trigonal CuFe5Se6 (space group P-3m1) by DFT-PBE → net magnetization 0.39 μB per atom
Sr2RuSnO6 (space group I4/m), +1.6% uniaxial strain along [001] by DFT-PBEsol → net magnetization 0.20 μB per atom
tetragonal Cl2CsITi (space group P4/mmm) by LDA (VWN) → net magnetization 0.40 μB per atom
rhombohedral Co3FeMnNi3 (space group R-3m) by DFT-PBEsol → net magnetization 1.38 μB per atom